r2SCAN+rVV10 predicts that CaBiI (space group P4/nmm) (anion: I) has a ΔE_rxn for hydrolytic decomposition yielding HI of 0.23 eV per H₂O.